Calculated properties

compound; symmetry; method; remark; thermopower S (undoped, a direction, 300 K) [μV/K]; thermopower S (undoped, a direction, 600 K) [μV/K]; thermopower S (undoped, a direction, 900 K) [μV/K]; Seebeck coefficient along c at zero doping and T = 300 K [μV/K]; Seebeck coefficient along c at zero doping and T = 600 K [μV/K]; Seebeck coefficient along c at zero doping and T = 900 K [μV/K]
Cu2MgRh4S8; R-3m, #166; r2SCAN with spin–orbit coupling; The undoped crystal's own electrons and holes change the coefficient by 10 μV/K or more up to 10¹⁸ per cm³ at 300 K, up to 10²⁰ at 600 K and up to 10²¹ at 900 K, and the second set's often at heavier doping and lower temperature too. Those values, of which some even have their sign reversed, hang on the gap, and on giving electrons and holes the same relaxation time. r2SCAN usually makes a gap too narrow. HSE06 gives these bands a gap of 0.98 eV; -213; -160; -138; -554; -316; -240